Relaxed structures from a DFT study of C on Se's site beside a vacancy of Se across the layer in free-standing monolayer 2H-MoSe2

They can include metastable forms and reference structures, such as a clean host or a free molecule. Learned potentials proposed many of the starting structures, and made any amorphous part.

A slab (CMo36Se70, charge -1, net moment 3 μB), relaxed in r2SCAN+rVV10:
107
Lattice="19.822 0 0 -9.911 17.1663 0 0 0 19" pbc="T T F"
Se 3.283 1.899 7.805
Se 6.607 1.903 7.826
Se 9.911 1.904 7.827
Se 13.214 1.903 7.826
Se 16.538 1.899 7.806
Se -1.631 4.701 7.843
Se 1.63 4.7 7.842
Se 4.949 4.76 7.838
Se 8.258 4.77 7.828
Se 11.564 4.77 7.828
Se 14.873 4.76 7.838
Se -3.299 7.612 7.834
Se 0 7.607 7.843
Se 3.298 7.612 7.834
Se 6.605 7.634 7.831
Se 9.911 7.638 7.831
Se 13.217 7.634 7.831
Se -4.956 10.491 7.836
Se -1.652 10.477 7.835
Se 1.651 10.477 7.835
Se 4.955 10.49 7.836
Se 8.261 10.506 7.836
Se 11.561 10.507 7.836
Se -3.305 13.348 7.834
Se -0.001 13.342 7.832
Se 3.304 13.347 7.833
Se -6.612 13.367 7.837
Se 6.611 13.367 7.837
Se -4.959 16.215 7.841
Se -1.652 16.206 7.828
Se 1.651 16.206 7.828
Se 4.958 16.214 7.841
Se -8.285 16.271 7.845
Se 8.282 16.27 7.844
Se 9.91 13.39 7.855
Mo 3.312 0.025 9.498
Mo 6.614 -0.002 9.488
Mo 16.509 0.023 9.498
Mo 1.702 2.814 9.526
Mo 18.12 2.815 9.527
Mo 4.962 2.853 9.487
Mo 8.259 2.859 9.483
Mo 11.562 2.859 9.483
Mo 14.859 2.852 9.487
Mo -3.295 5.707 9.493
Mo 0 5.701 9.5
Mo 3.295 5.707 9.493
Mo 6.607 5.724 9.485
Mo 9.911 5.725 9.483
Mo 13.215 5.724 9.486
Mo -4.951 8.579 9.489
Mo -1.653 8.57 9.493
Mo 1.652 8.569 9.493
Mo 4.95 8.578 9.489
Mo 8.257 8.591 9.487
Mo 11.564 8.591 9.487
Mo -3.3 11.439 9.49
Mo 0 11.434 9.49
Mo 3.3 11.439 9.49
Mo -6.606 11.454 9.492
Mo 6.605 11.453 9.492
Mo 9.911 11.461 9.494
Mo -8.244 14.333 9.503
Mo -4.953 14.303 9.494
Mo -1.651 14.3 9.488
Mo 1.649 14.3 9.488
Mo 4.951 14.303 9.494
Mo 8.242 14.333 9.503
Mo -0.001 17.16 9.484
Mo 3.295 17.164 9.488
Mo 9.908 17.161 9.548
C -0.001 1.968 9.951
Se 6.613 1.905 11.144
Se 9.911 1.905 11.138
Se 13.208 1.905 11.145
Se 4.957 4.761 11.14
Se 8.26 4.768 11.139
Se 11.562 4.768 11.139
Se 14.865 4.761 11.14
Se -3.303 7.614 11.15
Se 0 7.613 11.149
Se 3.302 7.613 11.15
Se 6.607 7.631 11.143
Se 9.911 7.634 11.14
Se 13.215 7.631 11.143
Se -4.954 10.488 11.145
Se -1.652 10.48 11.147
Se 1.651 10.48 11.147
Se 4.953 10.488 11.145
Se 8.259 10.5 11.146
Se 11.562 10.5 11.146
Se -3.3 13.347 11.147
Se -0.001 13.344 11.144
Se 3.299 13.347 11.147
Se 9.91 13.379 11.146
Se -4.949 16.216 11.146
Se -1.649 16.208 11.143
Se 1.647 16.208 11.143
Se 4.948 16.216 11.145
Se 3.31 1.901 11.195
Se 16.511 1.9 11.194
Se -1.633 4.729 11.172
Se 1.633 4.728 11.172
Se -6.604 13.359 11.154
Se 6.602 13.358 11.154
Se -8.249 16.253 11.181
Se 8.247 16.251 11.182

A slab (CMo36Se70, charge -1, net moment 1 μB), relaxed in HSE06:
107
Lattice="19.6876 0 0 -9.8438 17.05 0 0 0 19" pbc="T T F"
Se 3.257 1.885 7.825
Se 6.559 1.889 7.842
Se 9.844 1.89 7.849
Se 13.128 1.889 7.843
Se 16.43 1.886 7.827
Se -1.628 4.678 7.843
Se 1.628 4.677 7.842
Se 8.201 4.731 7.843
Se 11.487 4.731 7.844
Se -3.275 7.564 7.842
Se 0 7.555 7.848
Se 3.275 7.564 7.841
Se 6.558 7.574 7.84
Se 9.844 7.577 7.841
Se 13.13 7.574 7.841
Se -4.921 10.42 7.844
Se -1.64 10.413 7.844
Se 1.64 10.413 7.844
Se 4.921 10.42 7.843
Se 8.201 10.424 7.834
Se 11.487 10.424 7.835
Se -6.565 13.276 7.834
Se -3.283 13.263 7.845
Se 0 13.26 7.848
Se 3.282 13.263 7.845
Se 6.565 13.276 7.833
Se 9.844 13.277 7.832
Se -1.643 16.102 7.849
Se 1.643 16.102 7.849
Se -8.221 16.16 7.826
Se 8.222 16.16 7.826
Se 4.912 4.725 7.852
Se 14.776 4.725 7.853
Se -4.934 16.112 7.853
Se 4.934 16.112 7.852
Mo 3.262 0.016 9.498
Mo 6.561 0.001 9.498
Mo 13.126 0.001 9.498
Mo 16.426 0.015 9.497
Mo 0.001 0.092 9.466
Mo 1.654 2.806 9.516
Mo 4.919 2.823 9.491
Mo 8.199 2.837 9.495
Mo 11.488 2.837 9.495
Mo 14.768 2.823 9.492
Mo 18.031 2.81 9.518
Mo -3.266 5.673 9.494
Mo 0 5.655 9.495
Mo 3.266 5.672 9.492
Mo 6.562 5.681 9.491
Mo 9.844 5.68 9.491
Mo 13.126 5.681 9.492
Mo -4.918 8.521 9.49
Mo -1.641 8.517 9.492
Mo 1.641 8.517 9.492
Mo 4.918 8.52 9.49
Mo 8.201 8.529 9.486
Mo 11.487 8.529 9.486
Mo -6.567 11.379 9.485
Mo -3.28 11.367 9.492
Mo 0 11.362 9.493
Mo 3.28 11.367 9.491
Mo 6.567 11.379 9.485
Mo 9.844 11.374 9.479
Mo -8.206 14.237 9.472
Mo -4.927 14.211 9.492
Mo -1.643 14.207 9.497
Mo 1.642 14.207 9.496
Mo 4.927 14.211 9.491
Mo 8.206 14.236 9.472
Mo 0 17.045 9.498
C -0.001 1.938 10.103
Se 6.558 1.892 11.149
Se 9.843 1.893 11.144
Se 13.129 1.892 11.149
Se 4.914 4.728 11.132
Se 8.201 4.735 11.141
Se 11.486 4.735 11.141
Se 14.774 4.728 11.133
Se -3.277 7.566 11.143
Se 0 7.557 11.136
Se 3.277 7.565 11.142
Se 6.561 7.578 11.137
Se 9.844 7.581 11.134
Se 13.126 7.578 11.138
Se -4.927 10.422 11.135
Se -1.642 10.412 11.141
Se 1.642 10.412 11.14
Se 4.926 10.422 11.134
Se 8.206 10.428 11.132
Se 11.482 10.428 11.132
Se -6.58 13.28 11.135
Se -3.287 13.261 11.142
Se 0 13.257 11.143
Se 3.287 13.26 11.142
Se 6.58 13.279 11.134
Se 9.844 13.281 11.116
Se -4.936 16.107 11.141
Se -1.643 16.1 11.147
Se 1.643 16.1 11.147
Se 4.936 16.107 11.14
Se -8.261 16.158 11.131
Se 8.26 16.159 11.13
Se 3.257 1.901 11.173
Se 16.429 1.899 11.175
Se -1.619 4.701 11.166
Se 1.619 4.698 11.163

A slab (CMo36Se70, charge -2, net moment 2 μB), relaxed in r2SCAN+rVV10:
107
Lattice="19.822 0 0 -9.911 17.1663 0 0 0 19" pbc="T T F"
Se 3.25 1.906 7.826
Se 6.595 1.9 7.83
Se 9.911 1.903 7.835
Se 13.226 1.9 7.83
Se 16.571 1.906 7.826
Se -1.626 4.721 7.826
Se 1.625 4.722 7.827
Se 4.934 4.755 7.844
Se 8.253 4.762 7.832
Se 11.569 4.762 7.832
Se 14.887 4.755 7.844
Se -3.293 7.621 7.83
Se 0 7.616 7.84
Se 3.293 7.621 7.83
Se 6.6 7.626 7.832
Se 9.911 7.628 7.833
Se 13.222 7.626 7.832
Se -4.953 10.491 7.835
Se -1.65 10.488 7.832
Se 1.65 10.488 7.832
Se 4.952 10.491 7.835
Se 8.258 10.497 7.832
Se 11.564 10.497 7.832
Se -6.608 13.363 7.83
Se -3.304 13.353 7.832
Se 0 13.35 7.834
Se 3.304 13.353 7.833
Se 6.608 13.363 7.83
Se 9.911 13.375 7.844
Se -4.967 16.218 7.84
Se -1.654 16.21 7.832
Se 1.654 16.21 7.832
Se 4.966 16.218 7.84
Se -8.286 16.258 7.827
Se 8.286 16.258 7.827
Mo 0 0.007 9.519
Mo 3.292 0.006 9.495
Mo 16.53 0.006 9.495
Mo 4.944 2.84 9.488
Mo 14.878 2.84 9.488
Mo -1.645 2.856 9.518
Mo 1.645 2.856 9.519
Mo 8.252 2.854 9.487
Mo 11.57 2.854 9.487
Mo -3.281 5.721 9.488
Mo 0 5.708 9.495
Mo 3.281 5.722 9.488
Mo 6.601 5.718 9.486
Mo 9.911 5.716 9.485
Mo 13.22 5.718 9.487
Mo -4.947 8.579 9.487
Mo -1.651 8.583 9.491
Mo 1.651 8.583 9.491
Mo 4.946 8.579 9.487
Mo 8.255 8.585 9.485
Mo 11.567 8.585 9.485
Mo -3.299 11.446 9.488
Mo 0 11.443 9.489
Mo 3.299 11.446 9.488
Mo 9.911 11.45 9.486
Mo -6.605 11.452 9.487
Mo 6.605 11.452 9.487
Mo -8.248 14.324 9.488
Mo -4.954 14.304 9.49
Mo -1.652 14.304 9.489
Mo 1.651 14.304 9.489
Mo 4.954 14.304 9.491
Mo 8.247 14.324 9.488
Mo -3.303 17.164 9.49
Mo 0 17.16 9.488
Mo 3.303 17.164 9.491
C 0 1.907 10.055
Se 6.597 1.903 11.148
Se 9.911 1.904 11.14
Se 13.224 1.903 11.148
Se 4.939 4.758 11.133
Se 8.254 4.763 11.14
Se 11.567 4.764 11.14
Se 14.883 4.758 11.133
Se -3.296 7.622 11.148
Se 0 7.619 11.144
Se 3.296 7.622 11.148
Se 6.601 7.626 11.14
Se 9.911 7.628 11.137
Se 13.22 7.626 11.14
Se -4.954 10.491 11.14
Se -1.651 10.489 11.146
Se 1.65 10.489 11.146
Se 4.953 10.491 11.14
Se 8.258 10.495 11.14
Se 11.564 10.496 11.14
Se -6.609 13.361 11.148
Se -3.304 13.352 11.146
Se 0 13.35 11.145
Se 3.303 13.352 11.146
Se 6.609 13.361 11.148
Se 9.911 13.369 11.133
Se -4.963 16.216 11.144
Se -1.653 16.211 11.146
Se 1.652 16.211 11.146
Se 4.963 16.216 11.144
Se 3.269 1.901 11.174
Se 16.553 1.901 11.174
Se -1.63 4.74 11.174
Se 1.63 4.74 11.174
Se -8.272 16.244 11.174
Se 8.272 16.244 11.174

A slab (CMo36Se70, charge -2), relaxed in r2SCAN+rVV10:
107
Lattice="19.822 0 0 -9.911 17.1663 0 0 0 19" pbc="T T F"
Se 6.598 1.906 7.843
Se 9.908 1.901 7.836
Se 13.216 1.89 7.82
Se 16.542 1.854 7.783
Se -1.603 4.671 7.837
Se 14.893 4.748 7.821
Se 8.257 4.765 7.838
Se 11.57 4.76 7.824
Se -3.282 7.604 7.823
Se 0.01 7.596 7.844
Se 3.298 7.618 7.843
Se 6.603 7.628 7.838
Se 9.914 7.631 7.827
Se 13.227 7.625 7.819
Se -4.953 10.492 7.825
Se -1.65 10.48 7.83
Se 1.648 10.479 7.838
Se 4.949 10.49 7.836
Se 8.256 10.501 7.824
Se 11.565 10.504 7.819
Se -0.006 13.347 7.837
Se 3.294 13.347 7.835
Se -6.618 13.385 7.823
Se -3.31 13.357 7.83
Se 6.595 13.362 7.82
Se 9.908 13.387 7.82
Se -4.976 16.236 7.845
Se -1.662 16.213 7.839
Se 1.643 16.205 7.835
Se 4.947 16.207 7.836
Se -8.316 16.309 7.839
Se 8.227 16.262 7.783
Se 3.253 1.938 7.857
Se 1.654 4.699 7.861
Se 4.947 4.762 7.865
Mo 3.299 0.038 9.508
Mo 6.604 0.001 9.5
Mo 19.725 0.093 9.455
Mo 18.192 2.738 9.459
Mo 14.876 2.832 9.464
Mo 4.962 2.853 9.513
Mo 8.262 2.856 9.494
Mo 11.572 2.852 9.483
Mo -3.27 5.687 9.474
Mo 0.026 5.694 9.506
Mo 3.3 5.728 9.513
Mo 6.614 5.725 9.5
Mo 9.921 5.72 9.483
Mo 13.229 5.712 9.471
Mo -4.941 8.572 9.474
Mo -1.646 8.57 9.486
Mo 1.651 8.577 9.499
Mo 4.953 8.586 9.494
Mo 8.263 8.593 9.482
Mo 11.572 8.589 9.473
Mo -3.303 11.444 9.481
Mo -0.004 11.438 9.491
Mo 3.297 11.443 9.492
Mo -6.61 11.463 9.474
Mo 6.605 11.457 9.482
Mo 9.91 11.463 9.471
Mo -4.962 14.316 9.486
Mo -1.658 14.303 9.491
Mo 1.644 14.3 9.494
Mo 4.945 14.302 9.489
Mo 8.241 14.33 9.463
Mo -8.273 14.354 9.473
Mo -0.003 17.159 9.493
Mo 3.296 17.158 9.489
Mo 6.6 17.162 9.489
Mo 1.696 2.877 9.609
C 0.047 1.942 10.116
Se 9.92 1.905 11.144
Se 13.23 1.902 11.14
Se 16.561 1.914 11.141
Se -1.611 4.679 11.14
Se 14.89 4.746 11.115
Se 8.272 4.769 11.146
Se 11.58 4.765 11.133
Se -3.291 7.594 11.132
Se 6.615 7.639 11.146
Se 9.922 7.636 11.131
Se 13.227 7.623 11.126
Se -4.96 10.488 11.127
Se -1.659 10.479 11.14
Se 1.646 10.486 11.15
Se 4.959 10.498 11.144
Se 8.266 10.507 11.133
Se 11.564 10.505 11.125
Se -3.315 13.35 11.14
Se -0.009 13.345 11.147
Se 3.298 13.348 11.149
Se -6.632 13.382 11.132
Se 6.612 13.368 11.139
Se 9.905 13.384 11.115
Se 1.647 16.207 11.15
Se 4.951 16.209 11.148
Se -8.318 16.296 11.137
Se 8.29 16.251 11.139
Se 3.312 1.898 11.217
Se 6.616 1.906 11.162
Se 1.645 4.772 11.214
Se 4.962 4.771 11.161
Se -0.004 7.609 11.15
Se 3.306 7.634 11.162
Se -4.972 16.217 11.152
Se -1.656 16.208 11.15

A slab (CMo36Se70, charge -2, net moment 2 μB), relaxed in HSE06:
107
Lattice="19.6876 0 0 -9.8438 17.05 0 0 0 19" pbc="T T F"
Se 3.234 1.895 7.833
Se 6.552 1.89 7.838
Se 9.844 1.891 7.842
Se 13.136 1.89 7.838
Se 16.454 1.894 7.832
Se -1.617 4.694 7.833
Se 1.617 4.695 7.833
Se 8.198 4.732 7.84
Se 11.49 4.732 7.84
Se -3.272 7.571 7.838
Se 0 7.568 7.846
Se 3.272 7.571 7.838
Se 6.556 7.575 7.84
Se 9.844 7.578 7.842
Se 13.132 7.575 7.84
Se -4.919 10.421 7.843
Se -1.639 10.418 7.839
Se 1.639 10.418 7.839
Se 4.919 10.421 7.842
Se 8.202 10.426 7.84
Se 11.486 10.426 7.84
Se -6.564 13.273 7.838
Se -3.281 13.263 7.839
Se 0 13.261 7.841
Se 3.281 13.263 7.839
Se 6.564 13.273 7.838
Se -8.227 16.144 7.833
Se -4.93 16.108 7.846
Se -1.642 16.102 7.839
Se 1.642 16.102 7.839
Se 4.93 16.107 7.846
Se 8.227 16.144 7.833
Se 4.903 4.725 7.853
Se 14.785 4.725 7.852
Se 9.844 13.283 7.853
Mo 0 0.008 9.52
Mo 3.273 0.004 9.493
Mo 6.565 -0.001 9.49
Mo 13.123 -0.001 9.49
Mo 16.414 0.005 9.492
Mo -1.633 2.837 9.519
Mo 1.634 2.838 9.52
Mo 4.912 2.822 9.49
Mo 8.197 2.836 9.488
Mo 11.491 2.836 9.488
Mo 14.775 2.822 9.489
Mo -3.26 5.684 9.489
Mo 0 5.674 9.493
Mo 3.26 5.685 9.489
Mo 6.558 5.681 9.488
Mo 9.844 5.678 9.487
Mo 13.13 5.681 9.488
Mo -4.914 8.522 9.488
Mo -1.641 8.527 9.49
Mo 1.641 8.527 9.49
Mo 4.914 8.522 9.488
Mo 8.199 8.527 9.487
Mo 11.489 8.527 9.487
Mo -6.561 11.375 9.488
Mo -3.277 11.369 9.488
Mo 0 11.367 9.489
Mo 3.277 11.369 9.488
Mo 6.561 11.375 9.488
Mo 9.844 11.372 9.488
Mo -8.191 14.226 9.489
Mo -4.92 14.207 9.49
Mo -1.64 14.208 9.489
Mo 1.64 14.208 9.489
Mo 4.92 14.207 9.49
Mo 8.191 14.226 9.489
Mo 0 17.045 9.488
C 0 1.894 10.078
Se 6.554 1.89 11.141
Se 9.844 1.892 11.134
Se 13.134 1.89 11.141
Se 4.906 4.727 11.126
Se 8.199 4.732 11.135
Se 11.489 4.732 11.135
Se 14.782 4.727 11.126
Se -3.273 7.572 11.141
Se 0 7.57 11.136
Se 3.273 7.572 11.141
Se 6.557 7.576 11.135
Se 9.844 7.578 11.131
Se 13.131 7.576 11.135
Se -4.92 10.42 11.134
Se -1.639 10.419 11.138
Se 1.639 10.419 11.138
Se 4.92 10.421 11.134
Se 8.202 10.425 11.135
Se 11.485 10.425 11.135
Se -6.564 13.271 11.141
Se -3.281 13.262 11.138
Se 0 13.261 11.137
Se 3.281 13.262 11.138
Se 6.564 13.271 11.141
Se 9.844 13.279 11.126
Se -4.928 16.106 11.136
Se -1.641 16.102 11.139
Se 1.641 16.102 11.138
Se 4.928 16.106 11.135
Se 3.251 1.887 11.168
Se 16.437 1.887 11.167
Se -1.619 4.713 11.167
Se 1.619 4.713 11.168
Se -8.212 16.132 11.168
Se 8.212 16.133 11.167

A slab (CMo36Se70, charge -2), relaxed in HSE06:
107
Lattice="19.6876 0 0 -9.8438 17.05 0 0 0 19" pbc="T T F"
Se 3.236 1.889 7.827
Se 6.551 1.89 7.839
Se 9.846 1.891 7.846
Se 13.143 1.889 7.845
Se 16.467 1.894 7.846
Se -1.621 4.696 7.825
Se 1.615 4.705 7.822
Se 8.196 4.73 7.841
Se 11.489 4.729 7.841
Se -3.273 7.574 7.831
Se -0.001 7.569 7.842
Se 3.273 7.572 7.837
Se 6.554 7.574 7.841
Se 9.841 7.575 7.842
Se 13.13 7.573 7.837
Se -4.919 10.421 7.838
Se -1.637 10.421 7.836
Se 1.641 10.421 7.839
Se 4.921 10.423 7.845
Se 8.2 10.425 7.841
Se 11.484 10.424 7.838
Se -6.562 13.27 7.833
Se -3.28 13.264 7.837
Se 0.003 13.264 7.842
Se 3.286 13.267 7.845
Se 6.567 13.278 7.845
Se -8.233 16.14 7.829
Se -4.933 16.107 7.844
Se -1.641 16.103 7.84
Se 1.647 16.104 7.845
Se 8.236 16.153 7.846
Se 4.9 4.723 7.851
Se 14.783 4.723 7.851
Se 9.841 13.28 7.852
Se 4.94 16.112 7.857
Mo 0.01 0.017 9.533
Mo 6.562 -0.001 9.489
Mo 13.128 -0.001 9.498
Mo 16.421 0.004 9.51
Mo -1.617 2.843 9.524
Mo 1.632 2.843 9.491
Mo 4.906 2.821 9.487
Mo 8.196 2.835 9.49
Mo 11.493 2.836 9.491
Mo 14.783 2.826 9.495
Mo -3.264 5.688 9.483
Mo -0.009 5.669 9.483
Mo 3.257 5.683 9.485
Mo 6.555 5.678 9.488
Mo 9.842 5.677 9.488
Mo 13.129 5.68 9.487
Mo -4.915 8.522 9.484
Mo -1.642 8.528 9.485
Mo 1.64 8.527 9.487
Mo 4.913 8.522 9.489
Mo 8.198 8.525 9.487
Mo 11.487 8.526 9.485
Mo -6.561 11.373 9.484
Mo -3.277 11.37 9.485
Mo 0.001 11.368 9.488
Mo 3.278 11.37 9.491
Mo 6.562 11.375 9.491
Mo 9.843 11.369 9.487
Mo -8.191 14.22 9.486
Mo -4.92 14.206 9.487
Mo -1.64 14.209 9.489
Mo 1.642 14.209 9.493
Mo 4.923 14.21 9.498
Mo 8.198 14.228 9.495
Mo -6.583 17.047 9.488
Mo 0.001 17.045 9.491
C -0.01 1.885 10.096
Se 6.548 1.889 11.14
Se 9.844 1.893 11.136
Se 13.14 1.894 11.145
Se 4.9 4.724 11.125
Se 8.196 4.731 11.136
Se 11.489 4.733 11.136
Se 14.782 4.732 11.127
Se -3.275 7.575 11.137
Se -0.002 7.567 11.128
Se 3.27 7.57 11.139
Se 6.555 7.573 11.135
Se 9.843 7.577 11.131
Se 13.131 7.576 11.132
Se -4.92 10.42 11.13
Se -1.64 10.419 11.135
Se 1.638 10.418 11.138
Se 4.92 10.42 11.136
Se 8.203 10.423 11.136
Se 11.486 10.423 11.132
Se -6.562 13.267 11.138
Se -3.282 13.262 11.136
Se -0.001 13.261 11.138
Se 3.282 13.262 11.143
Se 6.569 13.271 11.146
Se 9.848 13.274 11.128
Se -4.934 16.106 11.131
Se -1.644 16.102 11.139
Se 1.642 16.103 11.143
Se 4.931 16.107 11.149
Se 3.236 1.882 11.161
Se 16.446 1.892 11.176
Se -1.627 4.714 11.157
Se 1.61 4.707 11.159
Se -8.216 16.122 11.162
Se 8.22 16.132 11.178

A slab (CMo36Se70, charge +2), relaxed in HSE06:
107
Lattice="19.6876 0 0 -9.8438 17.05 0 0 0 19" pbc="T T F"
Se -1.624 4.738 7.823
Se 1.624 4.738 7.822
Se 8.201 4.73 7.848
Se 11.487 4.73 7.848
Se 6.562 7.567 7.844
Se 9.844 7.562 7.842
Se 13.125 7.567 7.844
Se -4.92 10.413 7.842
Se -1.64 10.423 7.849
Se 1.64 10.423 7.849
Se 4.92 10.413 7.842
Se 8.199 10.395 7.833
Se 11.489 10.395 7.833
Se -6.557 13.239 7.825
Se 6.557 13.239 7.825
Se 9.844 13.22 7.824
Se -3.286 13.267 7.845
Se 3.286 13.267 7.845
Se -8.204 16.08 7.786
Se -4.945 16.117 7.849
Se 4.945 16.117 7.85
Se 8.204 16.08 7.786
Se 3.177 1.935 7.887
Se 6.538 1.905 7.852
Se 9.844 1.899 7.853
Se 13.15 1.905 7.852
Se 16.511 1.935 7.887
Se 4.913 4.741 7.853
Se 14.775 4.74 7.854
Se -3.283 7.581 7.851
Se 0 7.57 7.866
Se 3.283 7.581 7.851
Se 0 13.271 7.851
Se -1.651 16.115 7.853
Se 1.651 16.115 7.853
Mo 9.843 16.965 9.423
Mo 3.224 0 9.491
Mo 6.539 0.013 9.5
Mo 9.844 0.007 9.502
Mo 13.148 0.013 9.501
Mo 16.464 0 9.491
Mo 4.889 2.848 9.505
Mo 8.193 2.842 9.503
Mo 11.495 2.842 9.503
Mo 14.799 2.848 9.505
Mo -1.542 2.972 9.535
Mo 1.543 2.972 9.534
Mo 0 5.643 9.515
Mo -3.276 5.687 9.509
Mo 3.276 5.687 9.509
Mo 6.559 5.678 9.502
Mo 9.844 5.675 9.5
Mo 13.129 5.678 9.502
Mo -1.646 8.528 9.505
Mo 1.646 8.528 9.504
Mo 4.926 8.521 9.498
Mo 8.204 8.512 9.494
Mo 11.484 8.512 9.494
Mo 14.762 8.521 9.498
Mo 9.844 11.34 9.481
Mo -3.286 11.37 9.497
Mo 0 11.372 9.5
Mo 3.286 11.37 9.496
Mo 6.567 11.357 9.488
Mo 13.121 11.357 9.488
Mo -4.942 14.209 9.49
Mo -1.648 14.217 9.499
Mo 1.648 14.217 9.499
Mo 4.942 14.209 9.49
Mo 8.204 14.186 9.466
Mo 11.484 14.187 9.466
C 0.001 1.793 9.748
Se 3.189 1.917 11.127
Se 16.498 1.917 11.128
Se 9.844 7.569 11.15
Se -4.928 10.421 11.147
Se 4.928 10.421 11.146
Se 8.205 10.406 11.142
Se 11.483 10.406 11.142
Se 9.844 13.236 11.118
Se -6.578 13.252 11.139
Se -3.295 13.269 11.145
Se 0 13.272 11.149
Se 3.295 13.269 11.145
Se 6.577 13.252 11.14
Se -8.26 16.096 11.139
Se -4.957 16.108 11.138
Se -1.653 16.113 11.149
Se 1.653 16.113 11.149
Se 4.957 16.108 11.138
Se 8.26 16.095 11.14
Se 6.541 1.903 11.155
Se 9.844 1.897 11.154
Se 13.146 1.902 11.155
Se 4.92 4.74 11.157
Se 8.203 4.733 11.155
Se 11.484 4.733 11.155
Se 14.768 4.74 11.158
Se -1.636 4.75 11.214
Se 1.636 4.75 11.214
Se -3.289 7.591 11.156
Se 0 7.58 11.151
Se 3.289 7.591 11.156
Se 6.567 7.574 11.152
Se 13.121 7.574 11.152
Se -1.644 10.43 11.152
Se 1.644 10.43 11.152

A slab (CMo36Se70, charge +1, net moment 1 μB), relaxed in HSE06:
107
Lattice="19.6876 0 0 -9.8438 17.05 0 0 0 19" pbc="T T F"
Se -1.623 4.726 7.836
Se 1.623 4.726 7.836
Se 6.561 7.575 7.849
Se 9.844 7.572 7.849
Se 13.127 7.575 7.849
Se 8.2 10.411 7.844
Se 11.488 10.411 7.844
Se 9.844 13.245 7.84
Se -6.562 13.257 7.843
Se 6.562 13.256 7.843
Se -8.212 16.112 7.821
Se 8.212 16.112 7.821
Se 3.216 1.911 7.863
Se 6.549 1.9 7.854
Se 9.844 1.897 7.858
Se 13.139 1.9 7.854
Se 16.472 1.91 7.863
Se 4.915 4.739 7.855
Se 8.202 4.733 7.851
Se 11.486 4.733 7.851
Se 14.773 4.739 7.855
Se -3.279 7.581 7.851
Se 0 7.567 7.867
Se 3.279 7.581 7.851
Se -4.92 10.42 7.853
Se -1.64 10.422 7.859
Se 1.64 10.422 7.858
Se 4.92 10.42 7.853
Se -3.285 13.268 7.857
Se 0 13.269 7.862
Se 3.285 13.268 7.857
Se -4.942 16.116 7.862
Se -1.648 16.111 7.861
Se 1.648 16.111 7.861
Se 4.942 16.116 7.862
Mo 3.238 0.008 9.507
Mo 6.547 0.012 9.509
Mo 9.844 0.006 9.509
Mo 13.14 0.012 9.508
Mo 16.45 0.008 9.507
Mo 4.899 2.84 9.502
Mo 8.195 2.844 9.506
Mo 11.493 2.844 9.506
Mo 14.789 2.84 9.502
Mo -1.59 2.886 9.512
Mo 1.59 2.887 9.512
Mo -3.271 5.687 9.501
Mo 0 5.652 9.512
Mo 3.272 5.687 9.501
Mo 6.561 5.682 9.502
Mo 9.844 5.68 9.501
Mo 13.127 5.682 9.502
Mo -4.921 8.522 9.503
Mo -1.644 8.524 9.508
Mo 1.644 8.524 9.508
Mo 4.922 8.522 9.503
Mo 8.202 8.521 9.499
Mo 11.486 8.521 9.499
Mo -3.284 11.371 9.506
Mo 0 11.37 9.51
Mo 3.284 11.371 9.506
Mo 6.567 11.367 9.499
Mo 9.844 11.356 9.492
Mo 13.121 11.367 9.499
Mo -4.937 14.213 9.503
Mo -1.646 14.216 9.51
Mo 1.646 14.216 9.51
Mo 4.937 14.213 9.503
Mo 8.208 14.208 9.484
Mo 11.48 14.208 9.484
Mo 9.844 17.03 9.469
C 0 1.833 9.952
Se 3.214 1.918 11.15
Se 16.474 1.917 11.149
Se 4.916 4.739 11.148
Se 14.772 4.738 11.148
Se 8.205 10.415 11.149
Se 11.483 10.415 11.149
Se 9.844 13.253 11.134
Se 6.546 1.905 11.158
Se 9.844 1.901 11.156
Se 13.141 1.905 11.158
Se -1.636 4.71 11.179
Se 1.637 4.71 11.179
Se 8.202 4.737 11.155
Se 11.486 4.737 11.155
Se -3.284 7.579 11.158
Se 0 7.57 11.153
Se 3.284 7.579 11.158
Se 6.564 7.576 11.153
Se 9.844 7.575 11.15
Se 13.124 7.576 11.153
Se -4.927 10.421 11.152
Se -1.643 10.422 11.158
Se 1.643 10.422 11.158
Se 4.927 10.421 11.152
Se -6.578 13.263 11.15
Se -3.292 13.268 11.156
Se 0 13.268 11.158
Se 3.291 13.268 11.156
Se 6.577 13.263 11.15
Se -8.255 16.118 11.158
Se -4.947 16.111 11.151
Se -1.649 16.112 11.158
Se 1.649 16.112 11.158
Se 4.946 16.111 11.151
Se 8.255 16.117 11.158
